Q: What does LAK give for Cr₄NbTa (space group #119) (remark: doubtful: it includes the strain energy of another functional's geometry)?
A: The E_mix (ref. TaCr₂ and NbCr₂, both Fd3̄m) is 0.050 meV atom⁻¹.